UBi2O6 (P-3m1), +1% biaxial strain in the (0001) plane; HSE06+BSE (remark: doubtful); binding energy of the first direct exciton 0.322 eV; n at 589 nm including e–h interaction 2.763
Zr<sub>5</sub>TaSiC<sub>3</sub> (P3m1); DFT (PBEsol); cell volume per atom 16.1 Å^3/atom
CaPdO<sub>3</sub> (calcium palladium oxide) (P6<sub>3</sub>mc), at the lattice parameters of CaNiO<sub>3</sub>; GW (G0W0 from r2SCAN); calculated VBM–CBM gap 2.91 eV
Hg2SeTe (P-4m2), P-4m2 order with 67% unlike pairs; r2SCAN meta-GGA; energy measured from that of the P-4m2 ordering with an unlike-pair fraction of 33% 2.705 meV per atom
Mo2GaC (R-3m); r2SCAN meta-GGA; mean density of states in a window of roughly ±0.2 eV centred on E<sub>F</sub> 0.947 states/eV per atom; mean magnitude of the group velocity on the Fermi surface 3.769 10⁵ m/s
C8H7SbTe2 (P21), -0.5% biaxial strain in the (001) plane; HSE06+D3(BJ); calculated VBM–CBM gap 1.06 eV
BeZnHgSe<sub>3</sub> (beryllium zinc mercury selenide) (Cm); HSE06 hybrid DFT; mean distance between the zinc site and the 4 closest atoms 2.463 Å
LiCu2TaSeS3 (Cm); HSE06 hybrid DFT; calculated VBM–CBM gap 2.80 eV
KAg<sub>2</sub>AuS<sub>2</sub> (potassium silver gold sulfide) (C2/c); r2SCAN meta-GGA; cell volume per atom 27.0 Å^3/atom
Ta<sub>2</sub>MnCuPt<sub>12</sub> intermetallic (I4/mmm), (001) in-plane biaxial strain of +0.5%; DFT (PBEsol); magnetic moment per atom 0.28 μ_B/atom
V<sub>3</sub>Nb<sub>5</sub> intermetallic (P4/mmm), at the lattice parameters of V<sub>3</sub>Mo<sub>5</sub>; MS2; calculated VBM–CBM gap 0.00 eV
TiNbMo<sub>2</sub>O<sub>6</sub> (titanium niobium molybdenum oxide) (R3); DFT-LDA; calculated VBM–CBM gap 0.00 eV